LAK + Boltzmann transport with a constant mean free path run on titanium ruthenium silicide TiRuSi (Ima2), r²SCAN geometry, c < a < b setting (remark: the same calculation in r2SCAN missed its lab check; so anisotropic that a polycrystal's value can lie far from the mean) finished: n_H(295 K) from the magnitude of the mean Hall coefficient = 2.37 ×10²² cm⁻³, μ_H(295 K) per nm of mean free path = 0.738 cm² V⁻¹ s⁻¹
rev-vdW-DF2 run on a-SiO2 (4.1 OH/nm²), band of the symmetric Si-C stretch of CH3 bonded to Si (mixed with the motion of the slab's own bonds; one mode per cell) at the reacting site after the step O-H* + SiMe3(OEt) → O-SiMe3* + EtOH, 1.5 nm² surface cell (remark: not checked against measurements; one small patch, and a learned potential made the glass; the product may have lower forms; less sure, as it couples to atoms that were held) finished: absolute IR intensity A per cell (E-field perpendicular to the surface) = 5.8 km/mol
CCSD(T)//ωB97X-D3(BJ) run on gaseous CoCl2(C2H4), name: dichloro(ethylene)cobalt (remark: not checked against measurements; spin-contaminated) finished: adiabatic electron affinity (EA_a) = 2.58 eV, vertical electron detachment energy of the anion = 3.13 eV
r²SCAN+rVV10 run on the 180° domain wall on (110) in tetragonal KNbO3, at -2% biaxial strain across the polar axis (remark: not checked against measurements) finished: calculated bandgap (of a single domain, on the supercell's k-mesh) = 2.15 eV, calculated bandgap (with the walls, on the supercell's k-mesh) = 2.14 eV, valence band maximum relative to that of a single domain = 0.00 eV, conduction band edge relative to a single domain's = -0.01 eV
r²SCAN on r²SCAN+rVV10 geometries run on bare Si(100), with buckled dimers (p(2×2)), C atom (bonded to 2 H, N and C) of intact adsorbed HNEtMe, coverage 0.85 per nm² finished: Bader effective charge of carbon in the ground state = 0.30 e, Bader charge of C with the core hole (hole charge included) = -0.79 e, Bader electron gain ΔN of the adsorbate in response to core ionization (overestimates the transferred charge) = 0.18
r²SCAN run on hydrogen interstitial at the coincident-site interface joining RuAl(110) to the Ti-terminated TiN(111) face, 1 solute per 1.64 nm², 13:21 surface unit cell match, twist angle 11.3°, TiN strain 1.7% and -1.2% (remark: this method missed its lab check; an idealized interface, with no sites tried inside the TiN; the conductor would break within itself first) finished: Rice-Wang change in work of separation per solute atom, solute on the RuAl fracture surface (negative if embrittling) = -0.48 eV, solute-induced change in the work of separation per unit area, with the solute left on the RuAl fracture surface = -0.05 J/m2
DD-r²SCAN run on alpha-Al2O3, substitutional beryllium on the aluminum site (Be_{Al}), lowest-energy structure taken separately for each charge (remark: not checked against measurements) finished: relaxation volume in charge state 0 = 0.6 Å³
a collision-limit estimate on ωB97M(2)//PBE0-D3(BJ) run on the gas-phase reaction [AlCl2(OAc)]2 → 2 AlCl2(OAc) (remark: not checked against measurements) finished: log10 of an upper bound on the high-pressure rate constant in s⁻¹ at 200 °C = 4.2, log10 of an upper bound on the high-pressure rate constant in s⁻¹ at 300 °C = 6.9, log10 of an upper bound on the high-pressure rate constant in s⁻¹ at 400 °C = 8.9